Computed values

WMo (I4_1/amd, No. 141) by vdW-DF2 -> energy of formation 0.00 eV per atom
zincblende CdSe, +0.5% uniaxial strain along [110] by DFT (LDA) -> theoretical smallest direct gap 0.347 eV [measured: unstrained CdSe (zincblende, F-43m): band gap 1.7 eV (300 K)]
cubic BaTiO3 (Pm-3m, No. 221), started as Pm-3m by rigid-ion Morse (force field) -> longitudinal speed of sound in a polycrystal 6.808 km/s, transverse speed of sound in a polycrystal 3.812 km/s, elastic Debye temperature 539.7 K [measured: BaTiO3 (P4mm): longitudinal speed of sound 5.5 km/s, transverse speed of sound 3160 m/s (298 K, poled ceramic, constant D (piezoelectrically stiffened))]
Ag2CuClBr2 (P3m1, No. 156) by DFT-PBE -> energy of formation -0.32 eV per atom
NbMo3N4 (P2/m, No. 10), -1.5% uniaxial strain along [001], other dimensions held by DFT-PBEsol -> density of states within about 0.2 eV of the Fermi level 0.459 states/eV per atom, energy relative to the unstrained cell 6.135 meV/atom, uniaxial stress, positive in tension -13.08 GPa
Al7PAs5Sb (R3m) by DFT (LDA) -> energy of formation -0.45 eV per atom
CaAl2 (P6/mmm, No. 191), started as P6/mmm by DFT-PBE (remark: without LO-TO splitting) -> top optical phonon 343 cm⁻¹
TaNbP2 (Cm, No. 8), -0.8% biaxial strain in the (010) plane by DFT-PBEsol -> energy relative to the unstrained cell 2.197 meV/atom, mean in-plane stress, positive in tension -2.674 GPa
Mg5Se4Te (I-4m2, No. 119) by DFT-PBEsol -> density 3.414 g/cm³, mean distance to the nearest neighbour 2.598 Å, lattice constant a 4.279 Å, lattice constant c 30.02 Å, mean distance from the Mg site to its 4 nearest neighbours 2.615 Å
marcasite-type RuAs2 (Pnnm, No. 58), +3% biaxial strain in the (001) plane by DFT-PBE -> mean electron mass 0.70 electron masses
Li2TaNbO6 (C2, No. 5), +3% uniaxial strain along [001], other dimensions held by PW91 (remark: doubtful) -> hole mass (harmonic mean over directions) 1.619 m_e
rutile (TiO2) by PET-OMAD-S (machine-learned potential) -> energy relative to the Pnma structure -33.32 meV/atom
Sr2Pt2Cd (Immm, No. 71), +6.75% shear strain between [100] and [010] by DFT-PBEsol -> theoretical band gap 0.00 eV
zincblende SnC (F-43m, No. 216) by CHGNet 0.3.0 (machine-learned potential) -> volume 16.5 Å³ per atom
Mg2Ag3Zn (R-3m) by DFT-PBE -> density 6.448 g/cm³, mean distance to the nearest neighbour 2.767 Å, lattice constant a 5.602 Å, lattice constant c 12.44 Å, mean distance from the Ag site to its 6 nearest neighbours 2.744 Å
NiCuSn2 (Pmma) by RPBE -> density of states within about 0.2 eV of the Fermi level 0.475 states/eV per atom